Within r²SCAN, the H interstitial near the SiO₂/4H-SiC(1-100) interface (5.6 Å from interface 2 in a-SiO₂, bonded to 1 O for q = +1 and to 1 O for q = -1) (remark: one site in one model; one charge is only metastable; includes a wider rearrangement of the stack; its rebonding leaves an atom further out short of a bond; involves a charge that breaks a bond of the interface's own; the H stays a proton, with its electrons on the stack's own atoms; not converged with the cell's size; its depth differs with its charge; the same calculation in HSE06 missed its lab check) is found to have a 0/-1 trap level above the valence band edge of 4H-SiC of -0.76 eV.